Computed values

Formula	Method	Remark	Result
P-62m TaN(10-10) on Fm-3m BaF2(111)	r²SCAN+rVV10	this method failed a lab check: work of separation	ideal work of separation 1.28 J m⁻²
Si(100) (Fd$\bar{3}$m)/SrZnF$_{4}$(001) (I4$_{1}$/a) junction	r²SCAN+rVV10	-	ideal work of separation 1.17 J m⁻²; closest atomic contact across the interface 1.66 Å; interfacial dipole 0.701 eV
Cu(100) (Fm$\bar{3}$m)/ZnS(100) (F$\bar{4}$3m) junction	r²SCAN+rVV10	this method failed a lab check: work of separation	ideal work of separation 1.59 J m⁻²
PbS(111) (Fm$\bar{3}$m)/CaAgP(10$\bar{1}$0) (P$\bar{6}$2m) junction	r²SCAN+rVV10	-	ideal work of separation 1.49 J m⁻²; closest atomic contact across the interface 2.81 Å; interfacial dipole 0.320 eV
Zn(0001) (P6$_{3}$/mmc)/AlGaN$_{2}$(110) (Pmc2$_{1}$) [wurtzite (10-10)] junction, lattice match 3	r²SCAN+rVV10	this method failed a lab check: work of separation	ideal work of separation 1.39 J m⁻²
CaO(100) (Fm$\bar{3}$m)/BaSrTi$_{2}$O$_{6}$(110) (I4mm) [perovskite (100)] junction	r²SCAN+rVV10	-	ideal work of separation 1.41 J m⁻²; closest atomic contact across the interface 2.11 Å; interfacial dipole -2.53 eV
F-43m ZnTe(110) on P63mc CdS(11-20), fit 2	r²SCAN+rVV10	-	ideal work of separation 0.320 J m⁻²; closest atomic contact across the interface 2.32 Å; interfacial dipole -0.161 eV
film of Sc(0001) on YOF(0001)	r²SCAN+rVV10	this method failed a lab check: a work of adhesion's change between two substrates	ideal work of separation 0.760 J m⁻²; work of adhesion (limited to the metal's work of cohesion) 0.756 J m⁻²; Young–Dupré contact angle 120 degrees
RuO$_{2}$(100) (P4$_{2}$/mnm)/PtIn$_{2}$(111) (Fm$\bar{3}$m) junction, lattice match 3	r²SCAN+rVV10	-	ideal work of separation 1.24 J m⁻²; closest atomic contact across the interface 2.09 Å; work function of RuO$_{2}$ minus that of PtIn$_{2}$ 1.52 eV
CaS(100) (Fm$\bar{3}$m)/RuTe$_{2}$(100) (Pa$\bar{3}$) junction	r²SCAN+rVV10	-	ideal work of separation 0.338 J m⁻²; closest atomic contact across the interface 3.42 Å; interfacial dipole -0.244 eV
Ag(110) (Fm$\bar{3}$m)/GeO$_{2}$(110) (P4$_{2}$/mnm) junction, lattice match 2	r²SCAN+rVV10	this method failed a lab check: work of separation	ideal work of separation 1.01 J m⁻²
Y$_{2}$C(0001) (R$\bar{3}$m)/Ta$_{2}$C(0001) (P$\bar{3}$m1) junction	r²SCAN+rVV10	-	ideal work of separation 3.14 J m⁻²; closest atomic contact across the interface 3.16 Å; work function of Y$_{2}$C minus that of Ta$_{2}$C -1.01 eV
LaCuO$_{3}$(10$\bar{1}$4) (R$\bar{3}$c)/ScS(100) (Fm$\bar{3}$m) junction	r²SCAN+rVV10	-	ideal work of separation 4.86 J m⁻²; closest atomic contact across the interface 1.85 Å; work function of LaCuO$_{3}$ minus that of ScS 3.33 eV
Pm-3m KZnF3(100) on F-43m AlP(110)	r²SCAN+rVV10	-	ideal work of separation 1.59 J m⁻²; closest atomic contact across the interface 1.72 Å; interfacial dipole -0.802 eV
F-43m BeSe(110) on P63mc CdS(11-20)	r²SCAN+rVV10	-	ideal work of separation 0.232 J m⁻²; closest atomic contact across the interface 1.98 Å; interfacial dipole 0.572 eV
Pca21 ZrO2(110) on Fm-3m PbS(110)	r²SCAN+rVV10	-	ideal work of separation 0.878 J m⁻²; closest atomic contact across the interface 2.31 Å; interfacial dipole -0.472 eV
P-3m1 MgBr2(0001) on P-3m1 ZrSe2(0001)	r²SCAN+rVV10	-	ideal work of separation 0.247 J m⁻²; closest atomic contact across the interface 3.88 Å; interfacial dipole -0.0978 eV
SrO(100) (Fm$\bar{3}$m)/Y$_{2}$MoO$_{6}$(100) (C2/c) junction, lattice match 2	r²SCAN+rVV10	-	ideal work of separation 0.781 J m⁻²; closest atomic contact across the interface 2.19 Å; interfacial dipole -1.82 eV
SrF$_{2}$(110) (Fm$\bar{3}$m)/BaZnO$_{2}$(01$\bar{1}$2) (P3$_{1}$21) junction	r²SCAN+rVV10	-	ideal work of separation 0.961 J m⁻²; closest atomic contact across the interface 2.35 Å; interfacial dipole -0.686 eV
Pt(100) (Fm$\bar{3}$m)/PbF$_{4}$(001) (I4/mmm) junction	r²SCAN+rVV10	this method failed a lab check: work of separation	ideal work of separation 1.09 J m⁻²
NbN(100) (Fm$\bar{3}$m)/Cu(111) (Fm$\bar{3}$m) junction	r²SCAN+rVV10	-	ideal work of separation 1.96 J m⁻²; closest atomic contact across the interface 2.58 Å; work function of NbN minus that of Cu -1.71 eV
AlP(100) (F$\bar{4}$3m)/MgSe(100) (Fm$\bar{3}$m) junction	r²SCAN+rVV10	-	ideal work of separation 1.19 J m⁻²; closest atomic contact across the interface 2.63 Å; interfacial dipole 1.40 eV
WB(001) (I4$_{1}$/amd)/TaN(100) (Fm$\bar{3}$m) junction	r²SCAN+rVV10	-	ideal work of separation 4.46 J m⁻²; closest atomic contact across the interface 2.38 Å; work function of WB minus that of TaN 1.55 eV
Si(100) (Fd$\bar{3}$m)/OsP$_{2}$(101) (Pnnm) junction	r²SCAN+rVV10	-	ideal work of separation 2.72 J m⁻²; closest atomic contact across the interface 2.19 Å; interfacial dipole -0.132 eV